## NbPbSi2C2Sn2 (Pm), 2 + 2 superlattice
PBEsol results
mean distance from Pb to its 8 nearest neighbours: 3.093 Å
mean distance from Nb to its 8 nearest neighbours: 2.919 Å